Simulation summary

1. (0 0 1) Fe3Co2 surface (space group I4/mmm), 14.1 Å thick: DFT-r2SCAN density of states within about 0.2 eV of the Fermi energy 0.682 states/eV per atom, electron spin polarization in an energy window around E_F -56.92 %, largest single-site spin moment (m_max) 3.174 μB
2. (1 1 0) MgPtPdAl surface (space group F-43m), 13.1 Å thick: r2SCAN+SOC density of states within about 0.2 eV of the Fermi energy 0.405 states/eV per atom
3. (11-20) CaYPt4Sn2 surface (space group P-6m2), 9.0 Å thick: DFT-r2SCAN (remark: doubtful) density of states within about 0.2 eV of the Fermi energy 0.431 states/eV per atom
4. Sr6InAl (space group I4/mmm), (100) surface, 8.6 Å film: DFT-PBEsol density of states within about 0.2 eV of the Fermi energy 0.940 states/eV per atom
5. HfGeTe, (100) film, approximately 10 Å thick, with Pb on the outermost Ge sites: vdW-DF3-opt2 density of states within about 0.2 eV of the Fermi energy 0.358 states/eV per atom
6. Co3CuAl2 (space group P4mm): DFT-PBEsol density of states within about 0.2 eV of the Fermi energy 0.689 states/eV per atom, electron spin polarization in an energy window around E_F -31.84 %, G_H 86.92 GPa, Young's modulus E in the Hill approximation 225.2 GPa, single-crystal elastic constant C11 254.2 GPa, single-crystal elastic constant C12 137.6 GPa
7. TiTaMo2 (space group Cmcm), (001) surface, 4.5 Å film: WC density of states within about 0.2 eV of the Fermi energy 1.526 states/eV per atom
8. (0 1 0) Ca3Zn2As4 surface (space group C2/m), 8.2 Å thick: DFT-PBEsol density of states within about 0.2 eV of the Fermi energy 0.223 states/eV per atom
9. (1 1 0) ScZrPtPd surface (space group F-43m), 7.0 Å thick: DFT-PBEsol density of states within about 0.2 eV of the Fermi energy 0.680 states/eV per atom
10. (11-20) Hf2CSi surface (space group P63/mmc), 8.1 Å thick: DFT-PBEsol (remark: doubtful) density of states within about 0.2 eV of the Fermi energy 0.562 states/eV per atom
11. (1 1 0) ScHfGe4 surface (space group Amm2), 8.0 Å thick: DFT-r2SCAN density of states within about 0.2 eV of the Fermi energy 0.428 states/eV per atom
12. (0 1 0) Ba2IrO3 surface (space group Immm), 4.0 Å thick: DFT-HSE06 density of states within about 0.2 eV of the Fermi energy 0.471 states/eV per atom
13. (10-10) Zr3CoAl3Sn2 surface (space group P-62m), 12.1 Å thick: DFT-HSE06 density of states within about 0.2 eV of the Fermi energy 0.322 states/eV per atom, electron spin polarization in an energy window around E_F 11.36 %, largest single-site spin moment (m_max) 1.292 μB
14. NbW (space group P4/nmm): DFT (LDA) density of states within about 0.2 eV of the Fermi energy 0.598 states/eV per atom
15. (1 0 0) YScSi surface (space group I4/mmm), 8.3 Å thick: AM05 density of states within about 0.2 eV of the Fermi energy 1.405 states/eV per atom
16. (10-10) Zr3PtPd2Al3 surface (space group P-62m), 17.9 Å thick: r2SCAN+SOC density of states within about 0.2 eV of the Fermi energy 0.648 states/eV per atom
17. ZrTiPt2Si2 (space group Pmc21), (010) surface, 22.3 Å film: DFT-r2SCAN density of states within about 0.2 eV of the Fermi energy 0.431 states/eV per atom
18. Hf3S3Se2Te (space group Cm): rev-vdW-DF2 density of states within about 0.2 eV of the Fermi energy 0.126 states/eV per atom
19. (1 1 0) RuPdGa2 surface (space group Fm-3m), 8.5 Å thick: DFT-r2SCAN density of states within about 0.2 eV of the Fermi energy 0.473 states/eV per atom
20. (1 1 0) NbMoGe4 surface (space group C2/m), 9.3 Å thick: HSE03 density of states within about 0.2 eV of the Fermi energy 0.471 states/eV per atom
21. (0 1 0) Nb2WRuO8 surface (space group Cmmm), 10.3 Å thick: DFT-PBEsol density of states within about 0.2 eV of the Fermi energy 0.627 states/eV per atom
22. IrRhAl4, (010) film, slab thickness of about 7 Å, indexed in the ordered cell, Al atoms nearest the surface replaced with Ni: HISS density of states within about 0.2 eV of the Fermi energy 0.299 states/eV per atom, electron spin polarization in an energy window around E_F -2.71 %, largest single-site spin moment (m_max) 0.976 μB
23. WMn2Si (space group Fm-3m), (110) surface, 8.1 Å film: DFT-HSE06 density of states within about 0.2 eV of the Fermi energy 0.242 states/eV per atom, electron spin polarization in an energy window around E_F 2.79 %, largest single-site spin moment (m_max) 3.233 μB
24. (1 0 0) YIrZn surface (space group Cmcm), 8.3 Å thick: r2SCAN-L density of states within about 0.2 eV of the Fermi energy 0.412 states/eV per atom
25. Au8Zn2Sn (space group C2/m), (100) surface, 7.1 Å film: DFT-HSE06 density of states within about 0.2 eV of the Fermi energy 0.243 states/eV per atom
26. (1 1 0) Ir5CuAl4 surface (space group P4/mmm), 6.3 Å thick: DFT-PBEsol density of states within about 0.2 eV of the Fermi energy 0.813 states/eV per atom
27. TiMo2Al2, (100) film, about 10 Å thick (on the ordered crystal's own axes), with Pt for the outermost Al: rVV10 density of states within about 0.2 eV of the Fermi energy 0.989 states/eV per atom
28. (1 1 0) HfTiMoCu surface (space group P4mm), 6.9 Å thick: mTASK density of states within about 0.2 eV of the Fermi energy 0.785 states/eV per atom
29. (10-10) V2W surface (space group P-3m1), 3.7 Å thick: DFT-PBEsol density of states within about 0.2 eV of the Fermi energy 1.458 states/eV per atom
30. (0 1 0) La6SbBi5 surface (space group C2/m), 20.8 Å thick: DFT-PBEsol density of states within about 0.2 eV of the Fermi energy 0.269 states/eV per atom
31. (1 1 0) YB6 surface (space group Pm-3m), 11.5 Å thick: DFT-r2SCAN density of states within about 0.2 eV of the Fermi energy 0.157 states/eV per atom
32. Mg2Y3Ag (space group P4/mmm), (110) surface, 7.8 Å film: DFT-HSE06 density of states within about 0.2 eV of the Fermi energy 0.904 states/eV per atom